V$_4$Co$_3$Os intermetallic (Im-3m) was studied in OFR2, where its magnetization M equals 0.81 Bohr magnetons per atom. Within PBEsol, the rubidium gadolinium oxide RbGdO$_2$ (R-3m) is found to have a magnetization M of 1.75 Bohr magnetons per atom. the cesium lithium iron chloride Cs$_2$LiFeCl$_6$ (Fm-3m) was studied in HSE12s (remark: not the ground state), where its magnetization M equals 0.50 Bohr magnetons per atom. Co$_4$PdPt$_2$Mn$_2$ intermetallic (C2/m) was studied in r2SCAN, where its magnetization M equals 1.77 Bohr magnetons per atom. Within BLYP, a (110) film of Ir2Co2NiAl5 (about 8 Å thick ({101} on the underlying tetragonal axes), with Pt for the outermost Al) is found to have a magnetization M of 0.13 Bohr magnetons per atom. The (100) surface plane of sodium iron fluoride NaFeF$_3$ (Pnma) (film 5.7 angstroms in thickness) was studied in r2SCAN, where its magnetization M equals 0.80 Bohr magnetons per atom. The (100) surface plane of TiV$_2$Mn intermetallic (Immm) (film 8.8 angstroms in thickness) was studied in r2SCAN (remark: doubtful), where its magnetization M equals 0.58 Bohr magnetons per atom. Within PBEsol, the (001) surface plane of Fe$_6$Pt$_5$Ni intermetallic (Immm) (film 16.9 angstroms in thickness) is found to have a magnetization M of 1.66 Bohr magnetons per atom. Within r2SCAN+D3(BJ)-ATM, the cesium vanadium selenide CsVSe$_2$ (C2/c) is found to have a magnetization M of 0.50 Bohr magnetons per atom. A (110)-oriented film of manganese bismuth oxide MnBiO$_4$ (with a thickness of about 8 Å, orientation given in the ordered crystal's own axes) was studied in r2SCAN, where its magnetization M equals 0.33 Bohr magnetons per atom. Within LDA+U, CuC$_4$N$_6$ (P4$_2$/mnm) is found to have a magnetization M of 0.09 Bohr magnetons per atom. The (110) surface plane of Zr$_4$CrZn$_3$ intermetallic (P4/mmm) (film 6.9 angstroms in thickness) was studied in r2SCAN (remark: doubtful), where its magnetization M equals 0.51 Bohr magnetons per atom. Co$_2$Pd$_6$Ni intermetallic (Fmmm) was studied in PBEsol, where its magnetization M equals 0.76 Bohr magnetons per atom. The (11-20) surface plane of barium cobalt fluoride BaCoF$_6$ (R-3m) (film 10.9 angstroms in thickness) was studied in r2SCAN+rVV10, where its magnetization M equals 0.62 Bohr magnetons per atom. Within SOGGA, Co$_2$In$_3$ intermetallic (P-3m1) is found to have a magnetization M of 0.17 Bohr magnetons per atom. Within r2SCAN, CrMo$_3$Fe$_{16}$Rh$_4$ intermetallic (P-43m) (remark: doubtful) is found to have a magnetization M of 1.76 Bohr magnetons per atom. Within r2SCAN, the (001) surface plane of FeNi$_2$ intermetallic (Cmcm) (film 8.7 angstroms in thickness) is found to have a magnetization M of 1.51 Bohr magnetons per atom. CoNi$_2$Cu intermetallic (R-3m) was studied in PBEsol+SOC, where its magnetization M equals 0.68 Bohr magnetons per atom. The (110) surface plane of barium vanadium sulfide BaVS$_3$ (Cmc2$_1$) (film 17.2 angstroms in thickness) was studied in HSE06, where its magnetization M equals 0.20 Bohr magnetons per atom. Sc$_3$CoCu$_2$ intermetallic (Cmmm) was studied in LDA, where its magnetization M equals 0.00 Bohr magnetons per atom. Within HSE06, Co$_4$CuPt$_3$Ni$_6$ intermetallic (P1) is found to have a magnetization M of 1.03 Bohr magnetons per atom. Within optPBE-vdW, Co$_2$Ag$_2$Cu$_3$ intermetallic (C2/m) is found to have a magnetization M of 0.45 Bohr magnetons per atom. Pt$_6$CoAl$_2$ intermetallic (Fmmm) was studied in r2SCAN, where its magnetization M equals 0.26 Bohr magnetons per atom. Within LDA+U, NiC$_2$N$_2$Se$_2$ (C2/m) is found to have a magnetization M of 0.29 Bohr magnetons per atom. The (111) surface plane of L12 PtNi$_3$ (Pm-3m) (film 4.2 angstroms in thickness) was studied in r2SCAN, where its magnetization M equals 0.79 Bohr magnetons per atom. Cr$_4$Ru$_8$Be$_3$Sn intermetallic (Pm-3m) was studied in LDA, where its magnetization M equals 0.12 Bohr magnetons per atom. GeCr2VSeS5 (P1) was studied in BEEF-vdW, where its magnetization M equals 0.74 Bohr magnetons per atom. The (11-20) surface plane of rubidium chromium selenide RbCrSe$_2$ (R3m) (film 3.8 angstroms in thickness) was studied in r2SCAN+SOC, where its magnetization M equals 0.75 Bohr magnetons per atom. A (100)-oriented film of FePt$_2$Ni$_8$ intermetallic (~12 Å thick, indexed on the ordered crystal's axes, outermost Pt replaced by Pd) was studied in PBEsol, where its magnetization M equals 0.79 Bohr magnetons per atom. YHf$_4$Co$_5$ intermetallic (P4/mmm) was studied in r2SCAN, where its magnetization M equals 0.42 Bohr magnetons per atom. A (11-20) film of Ti2InN (about 9 Å thick (on the ordered crystal's own axes), with Sc for the outermost In) was studied in HSE06, where its magnetization M equals 0.25 Bohr magnetons per atom. FeTeO$_3$F (P2$_1$/c) was studied in r2SCAN (remark: not the ground state), where its magnetization M equals 0.83 Bohr magnetons per atom.